Calculations on an O atom (bonded to 1 In and 2 Ga; 3.38 Å from the defect) at an O vacancy (charge 0; the missing O was bonded to 1 In, 1 Ga and 1 Zn; nearest metals In at 1.6 Å, Ga at 1.6 Å, Zn at 2.7 Å, Zn at 3.1 Å and Ga at 3.4 Å) in amorphous InGaZnO4 with r2SCAN (remark: such values missed their lab check; a learned potential made the glass; the sign means little, as η is near 1) yield a quadrupole coupling C_Q of ¹⁷O of -4.42 MHz and a field-gradient asymmetry η of 0.99.